Computed values

Ce2NiN3 [Immm] by r²SCAN → G-modulus 97 GPa, Young's modulus of elasticity 249 GPa
Ca3WO6 [P-31c] by r²SCAN+U → E_form -3.03 eV atom⁻¹; vs expt.: Ca3WO6 (P21/c): formation enthalpy -2930.5 kJ/mol (298 K)
Bi2Pb3Si3O12 [P63/m] by r²SCAN → optical dielectric constant calculated with r2SCAN 4.49
NaTlCr2Cl6 (sodium thallium chromium chloride) [R3] by r²SCAN+rVV10 → ρ_calc 3.94 g/cc, E_coh per atom 3.41 eV atom⁻¹, D(EF) 0.149 per eV per atom
TlLaSe2 [P63/mmc] by HSEsol → net magnetization 0.00 Bohr magnetons per atom
NiBe9 intermetallic [R3m] by r²SCAN → E_form 0.00 eV atom⁻¹
K3ReN3 (potassium rhenium nitride) [Cmcm] by r²SCAN → average volume per atom 19.4 Å^3/atom
NaTl3 intermetallic [I4/mmm] by r²SCAN → average volume per atom 28.2 Å^3/atom
Y2LuO4Br [R-3m] by HSE → average volume per atom 16.3 Å^3/atom
TlPS3 [Immm] by r²SCAN+rVV10 → compression modulus 21 GPa
elpasolite CeNaCs2F6 by HSE → calculated minimum vertical gap between the valence and conduction bands 4.46 eV
double perovskite WCdBa2O6 [Fm-3m] by PBE0 → net magnetization 0.00 Bohr magnetons per atom